Computed values

Task: estimate the DFT-r2SCAN result for hexagonal La6PtGa2 (No. 189).
Answer: density 7.28 g/cm³, energy above the lowest-energy combination of other phases 31 meV per atom, energy of cohesion 4.50 eV per atom and density of states at the Fermi level 0.67 per eV per atom

Q: What does DFT-r2SCAN give for Hf9TiSnO21 (P-1)?
A: The density is 9.31 g/cm³, the energy above the lowest-energy combination of other phases is 29 meV per atom and the energy of cohesion is 7.48 eV per atom.

Q: What does DFT-r2SCAN give for LiZr2Ta2C3O2 (R-3m)?
A: The density is 9.06 g/cm³, the energy above the lowest-energy combination of other phases is 44 meV per atom, the energy of cohesion is 7.40 eV per atom and the density of states at the Fermi level is 0.27 per eV per atom.

Q: What does r2SCAN+rVV10 give for trigonal Sr3Bi8ZnO24 (No. 162)?
A: The density is 7.36 g/cm³ and the energy of cohesion is 4.09 eV per atom.